First-principles data

monoclinic hafnium dioxide, N–Nb defect pair (N_O–Nb_Hf), charge -1, spin 1/2, on the O site with 4 Hf at a mean 2.20 Å, about C1 symmetry, nucleus: O with 3 Hf at 2.14 to 2.21 Å and 1 Nb at 2.19 Å, 2.19 Å from the atom with the most spin; PBEsol on HSE06 geometries; isotropic ¹⁷O hyperfine coupling a: 1.39 MHz; axial ¹⁷O hyperfine coupling b (A∥ = a + 2b): -4.50 MHz; quadrupole coupling eQVzz/h of ¹⁷O: -1.50 MHz; net spin on the atom (in its Voronoi cell): 0.042 electrons
alpha-Al2O3 (space group R-3c), Y on Al's site next to Zr on Al's site, charge 0, spin 1/2, about C3 symmetry, nucleus: O with 3 Al at 1.83 to 1.98 Å and 1 Zr at 2.05 Å, 2.05 Å from the atom with the most spin, mean of 3 alike; PBEsol on HSE06 geometries; isotropic ¹⁷O hyperfine coupling a: 0.50 MHz; axial ¹⁷O hyperfine coupling b (A∥ = a + 2b): -2.68 MHz; net spin on the atom (in its Voronoi cell): 0.031 electrons